Calculated properties

Crystal  System  Theory  Remark  Result
H-terminated Si(110) (apart from the reaction site)  band of the Ge-Si stretch of SiH2 bonded to C and Ge (one mode per cell) at the reacting site after the step SiH3CH3(g) → SiH2CH3* + H* (at two bonded surface atoms (bare Ge and bare Ge)), slab model with a cell area of 1.3 nm²  r2SCAN+rVV10  the product may have lower forms  mean internuclear distance r of the bonds taking part in the stretch 2.393 angstrom; Cartesian interatomic force constant along the bond 7.9 eV/Å²
amorphous InGaZnO4 with 6.9 OH per nm²  band of the symmetric Mo-O stretch of O bonded to Ga and Mo (mixed with the Ga-O stretch of O bonded to Ga and Mo; one mode per cell) at the reacting site after the step O-H* + O-MoO2Cl* → (O)2MoO2* + HCl (earlier: MoO2Cl2 binds at O-H and loses Cl as HCl), 1.2 nm² cell  rev-vdW-DF2  one small patch, and a learned potential made the glass; the product may have lower forms  mean internuclear distance r of the bonds taking part in the stretch 1.856 angstrom
α-cristobalite SiO2(101) surface with 4.9 single silanol groups per nm²  band of the O-H stretch of weakly hydrogen-bonded OH bonded to Si (the higher in wavenumber of 2 such; 3 modes per cell) at the reacting site before the step O-HfCl3* + Me2NNH2 → O-HfCl2(NHNMe2)* + HCl (earlier: HfCl4 binds at O-H and loses Cl as HCl), slab model with a cell area of 1.6 nm²  r2SCAN+rVV10  -  mean internuclear distance r of the bonds taking part in the stretch 0.964 angstrom; Cartesian interatomic force constant along the bond 49.0 eV/Å²; H-bond length, H to Cl or O 2.52 angstrom
hydroxylated monoclinic HfO2(-111), with 2.3 terminal OH and 2.3 bridging OH per nm²  band of the antisymmetric Hf-O stretch of O bonded to three Hf (mixed with the antisymmetric Hf-O stretch of O bonded to two Hf; skeletal bend at Hf bonded to seven O; one mode per cell) at the reacting site after the step (O)2HfCl2* + H2O → (O)2HfCl(OH)* + HCl (earlier: HfCl4 binds at O-H and loses Cl as HCl, then the grafted group loses Cl as HCl to another O-H), 1.3 nm² cell  GGA-PBEsol  the product may have lower forms  mean internuclear distance r of the bonds taking part in the stretch 1.957 angstrom
Si3N4 (amorphous, surface NH2: 4.3 nm⁻², surface NH: 4.3 nm⁻²)  band of the symmetric C-H stretch of CH3 bonded to Si (3 modes per cell) at the reacting site after the step N-H* + SiMe3(NMe2) → N-SiMe3* + HNMe2, slab model with a cell area of 1.2 nm²  r2SCAN+rVV10  one small patch, and a learned potential made the glass; the product may have lower forms  mean internuclear distance r of the bonds taking part in the stretch 1.095 angstrom; Cartesian interatomic force constant along the bond 29.8 eV/Å²
bare beta-Ga2O3 (010)  band of the antisymmetric Ga-N stretch of N bonded to two C and two Ga (mixed with the skeletal bend at N bonded to two C and two Ga; skeletal bend at Ga bonded to N and three O; one mode per cell) at the reacting site after the step SiMe3(NMe2) → SiMe3* + NMe2*, slab model with a cell area of 1.4 nm²  GGA-PBEsol  the product may have lower forms  mean internuclear distance r of the bonds taking part in the stretch 2.019 angstrom
(110) face of zinc-blende ZnS covered with one H2S per outermost zinc atom, with one in three molecules dissociated into SH and H  band of the antisymmetric S-H stretch of hydrogen-bonded SH2 bonded to Zn (one mode per cell) at the reacting site after the step S-H* + MoO2Cl2 → S-MoO2Cl* + HCl, slab model with a cell area of 1.2 nm²  GGA-PBEsol  the product may have lower forms  mean internuclear distance r of the bonds taking part in the stretch 1.397 angstrom
hydroxylated α-Al2O3(0001) (15.3 bridging OH/nm²)  band of the O-H stretch of OH bonded to two Al (one mode per cell) at the reacting site after the step O-H* + (O)2HfCl2* → (O)3HfCl* + HCl (earlier: HfCl4 binds at O-H and loses Cl as HCl, then the grafted group loses Cl as HCl to another O-H), slab model with a cell area of 1.4 nm²  GGA-PBEsol  the product may have lower forms  mean internuclear distance r of the bonds taking part in the stretch 0.971 angstrom
adsorbate-free Ta(110)  band of the C-H stretch of CH bonded to two C and Ru (5 modes per cell) at the reacting site after the step RuCp2 → Ru(C5H5)* + C5H5*, slab model with a cell area of 1.2 nm²  GGA-PBEsol  the product may have lower forms  mean internuclear distance r of the bonds taking part in the stretch 1.091 angstrom
adsorbate-free Ru(0001)  band of the Si-H stretch of SiH bonded to three Ru (one mode per cell) at the reacting site before the step Cl* + SiH3* → SiH3Cl (earlier: SiH3Cl dissociates at its bond to Cl), slab model with a cell area of 1.0 nm²  rev-vdW-DF2  -  mean internuclear distance r of the bonds taking part in the stretch 1.495 angstrom
adsorbate-free Cu(110)  band of the antisymmetric C-H stretch of CH3 bonded to N (4 modes per cell) at the reacting site after the step SiMe3(NMe2) → SiMe3* + NMe2*, slab model with a cell area of 1.1 nm²  rev-vdW-DF2  the product may have lower forms  mean internuclear distance r of the bonds taking part in the stretch 1.107 angstrom
W(110)-(2×1)-O surface, 0.5 ML O in threefold hollows  band of the symmetric Si-C stretch of CH3 bonded to Si (one mode per cell) at the reacting site after the step SiMe3(NMe2) → SiMe3* + NMe2*, slab model with a cell area of 1.1 nm²  GGA-PBEsol  the product may have lower forms  mean internuclear distance r of the bonds taking part in the stretch 1.862 angstrom